| Compound | Space group | Method | Result |
|---|---|---|---|
| In₂AgAuAs₄ | P1̄ | GGA-PBEsol | mean distance from Ag to its 6 nearest neighbours 2.738 Å |
| Na₂AgTl₃S₆ | C2/m | GGA-PBEsol | mean distance from Ag to its 6 nearest neighbours 2.730 Å; mean distance from Na to its 6 nearest neighbours 2.849 Å |
| AgAu₇Sn₈Sb₈ | P1 | GGA-PBEsol | mean distance from Ag to its 6 nearest neighbours 2.752 Å |
| BaAgAuF₁₂ | Pmm2 | HSE06+D3 | mean distance from Ag to its 6 nearest neighbours 1.882 Å |